Formula & Symmetry & Functional & Mean density of states in a window of roughly ±0.2 eV centred on E$_{F}$ [states/eV per atom] \\
\hline
FeNiCsAs$_{2}$ & I$\bar{4}$m2 & LAK & 0.425 \\